Simulation summary

Crystal  System  Functional  Remark  Result
α-cristobalite SiO2(101) with 4.9 single silanols per nm²  reaction O-GaMe2* + glycol → O-GaMe(OCH2CH2OH)* + CH4 (co-reactant's ligand exchange; following O-H* + GaMe3 → O-GaMe2* + CH4; the grafted Ga is bonded to one O and one OH of the surface), 1.63 nm² cell  HSE06-D3(BJ)//r2SCAN+rVV10  -  computed thin-slab Eg including surface states prior to reaction 6.05 eV; vacuum-referenced highest occupied level of the unreacted slab -7.37 eV; E_LUMO of the slab vs. vacuum (before the step) -1.32 eV; computed thin-slab band gap with surface states for the activated complex 6.64 eV; computed gap between the highest occupied and lowest unoccupied levels of the reacted thin slab (surface states included, any gaseous product removed) 6.31 eV; E_HOMO (slab, vs. vacuum, after reaction, any gas product removed) -7.50 eV
slab of Si(110) whose top-layer atoms are each capped with one H  etch step (*Si)(*SiH)2Si(CH3) + HF(g) → (*Si)(*SiH)SiF(CH3) + *SiH2 (HF breaking the Si-Si chain bond), in-plane cell area of 1.25 nm²  HSE06-D3(BJ)//r2SCAN+rVV10  its k-points omit Γ, so the gap may be too wide  computed Eg of the thin slab before reaction, surface states included 2.51 eV; vacuum-aligned HOMO level of the starting slab -5.43 eV; energy of the lowest unoccupied state of the initial slab, referenced to vacuum -2.92 eV; computed electronic band gap of the thin slab in the transition structure, with surface states included 2.47 eV; computed thin-slab energy gap with the products still on the surface, taking surface states into account 2.47 eV